DFT results

MACE-MPA-0 (machine-learned potential) gives Fe2MnNi5 (I4/mmm, No. 139) a cell volume per atom of 11.5 Å³ per atom.
PBEsol gives Bi2O5Pb (Cmc21, No. 36) an electron effective mass of 0.56 m_e.